DFT-LDA run on Ti2Ag (space group I4/mmm), (100) surface, 7.3 Å film (remark: doubtful: it includes the strain energy of another functional's geometry) finished: surface energy = 2.20 J/m^2
r2SCAN meta-GGA run on BaAgBiS3 (space group P21/m), (100) surface, 8.2 Å film finished: surface energy = 0.48 J/m^2
DFT (PBEsol) run on La-Cr-Al compound La₂CrAl₃ (space group P6₃/mmc), (101̄0)-oriented surface, thickness t = 14.8 Å finished: surface energy = 1.14 J/m^2
DFT (PBEsol) run on Y-Co-Pd compound Y₄CoPd (space group C2/c), (001)-oriented surface, thickness t = 10.2 Å finished: surface energy = 1.15 J/m^2
DFT-LDA run on Au-Cu-In compound Au₂CuIn (space group I4/mmm), (100)-oriented surface, thickness t = 4.2 Å (remark: doubtful: it includes the strain energy of another functional's geometry) finished: surface energy = 1.31 J/m^2
r2SCAN meta-GGA run on Nb3W2Mo2 (space group R-3m), (10-11) surface, 11.5 Å film finished: surface energy = 3.40 J/m^2
HSE06 hybrid DFT run on In₄GaPAs₄(010) slab (space group Cm), thickness t = 4.2 Å finished: surface energy = 0.45 J/m^2
DFT (PBEsol) run on indium manganese zirconium sulfide (In₂MnZr₂S₆) (space group C2/m), (010)-oriented surface, thickness t = 10.9 Å (remark: not the ground state) finished: surface energy = 0.81 J/m^2
PET-MAD-S 1.6 (machine-learned potential) run on Zn-Sn-Bi compound ZnSn₂Bi (space group R3m), (112̄0)-oriented surface, thickness t = 6.5 Å finished: surface energy = 0.34 J/m^2
BEEF-vdW run on chromium zirconium sulfide (Cr₂ZrS₄) (space group C2/m), (001)-oriented surface, thickness t = 16.2 Å (remark: doubtful: it includes the strain energy of another functional's geometry) finished: surface energy = 0.39 J/m^2
r2SCAN meta-GGA run on silver nickel gallium fluoride (AgNi₂GaF₈) (space group Cmmm), (100)-oriented surface, thickness t = 10.0 Å finished: surface energy = 0.62 J/m^2
r2SCAN+rVV10 run on iron niobium oxide (FeNb₂O₆) (space group C2/m), (001)-oriented surface, thickness t = 17.9 Å finished: surface energy = 1.27 J/m^2
DFT (PBEsol) run on La-Y-In-Ga compound LaYInGa (space group P4mm), (110)-oriented surface, thickness t = 13.0 Å finished: surface energy = 1.02 J/m^2
r2SCAN+SOC run on Sc6MoAs2 (space group P-62m), (10-10) surface, 18.8 Å film finished: surface energy = 1.04 J/m^2
DFT (PBEsol) run on AcLaS4 (space group Cm), (010) surface, 12.9 Å film finished: surface energy = 0.62 J/m^2
r2SCAN+SOC run on Ag-Cu compound Ag₃Cu (space group P4/mmm), (110)-oriented surface, thickness t = 4.0 Å finished: surface energy = 1.12 J/m^2
r2SCAN+SOC run on TlSe-type InGaSe2 (space group I4/mcm), (100) surface, 12.2 Å film (remark: doubtful: it includes the strain energy of another functional's geometry) finished: surface energy = 0.17 J/m^2
DFT-LDA run on xenotime-type ScAsO₄(110) slab, thickness t = 4.8 Å finished: surface energy = 1.06 J/m^2
r2SCAN meta-GGA run on Na₂TlPS₄(100) slab (space group I4̄2m), thickness t = 3.5 Å finished: surface energy = 0.34 J/m^2
r2SCAN+D3(BJ)-ATM+SOC run on MnP-type ZrTe(110) slab, thickness t = 6.7 Å (remark: doubtful: it includes the strain energy of another functional's geometry) finished: surface energy = 1.20 J/m^2
HSE06 hybrid DFT run on IrIn2 (space group Fm-3m), (110) surface, 11.2 Å film (remark: doubtful: it includes the strain energy of another functional's geometry) finished: surface energy = 1.07 J/m^2
vdW-DF-cx run on zirconium cobalt silicide (ZrCoSi) (space group Pnma), (100)-oriented surface, thickness t = 16.0 Å (remark: doubtful: it includes the strain energy of another functional's geometry) finished: surface energy = 2.82 J/m^2
PET-OMat-S (machine-learned potential) run on Yb-Pd-Pb compound YbPdPb (space group P6̄2m), (101̄0)-oriented surface, thickness t = 13.5 Å finished: surface energy = 0.89 J/m^2
HSEsol run on Mg-Cu-Al compound Mg₂CuAl (space group P6₃/mmc), (0001)-oriented surface, thickness t = 12.6 Å (remark: doubtful: it includes the strain energy of another functional's geometry) finished: surface energy = 0.85 J/m^2
r2SCAN+D3(BJ)-ATM run on iridium boride (Ir₂B₃) (space group P6₃/mmc), (101̄0)-oriented surface, thickness t = 8.0 Å finished: surface energy = 2.00 J/m^2
DFT (PBEsol) run on MnCuGa (space group P63/mmc), (10-10) surface, 10.6 Å film finished: surface energy = 1.90 J/m^2
MS-PBEl run on V-Pt-Pd compound VPt₂Pd₆ (space group Fmmm), (100)-oriented surface, thickness t = 5.8 Å (remark: doubtful: it includes the strain energy of another functional's geometry) finished: surface energy = 1.95 J/m^2
HSE12s run on Pt-Cu compound PtCu₂ (space group I4₁/amd), (001)-oriented surface, thickness t = 16.7 Å (remark: doubtful: it includes the strain energy of another functional's geometry) finished: surface energy = 1.65 J/m^2
r2SCAN+SOC run on Sc2Te3 (space group Immm), (010) surface, 14.4 Å film (remark: doubtful: it includes the strain energy of another functional's geometry) finished: surface energy = 0.30 J/m^2
MACE-MPA-0 (machine-learned potential) run on Ba-Sr-Zn compound BaSr₂Zn (space group P4/mmm), (110)-oriented surface, thickness t = 5.6 Å finished: surface energy = 0.32 J/m^2
HSE06 hybrid DFT run on SrSeO4 (space group P21/c), (001) surface, 3.5 Å film finished: surface energy = 0.34 J/m^2
SevenNet-l3i5 (machine-learned potential) run on Mn-Ir compound MnIr₅ (space group Cmmm), (010)-oriented surface, thickness t = 17.0 Å finished: surface energy = 2.43 J/m^2